Simulation summary

ScAl₃As₄S₁₆ (I4̄) was studied in DFT-PBEsol (remark: doubtful: the cell and its end members may not have kept one structure), where its ScAsS₄–AlAsS₄ mixing energy (I4̄ endmembers as reference) equals 5.872 meV/atom.